Calculated properties

According to HSE, orthorhombic CaBi2Ta2O9 has a theoretical E_g of 4.19 eV.

According to r²SCAN, Sr8Bi4OF2 (space group I4/mmm) has a theoretical E_g of 1.30 eV.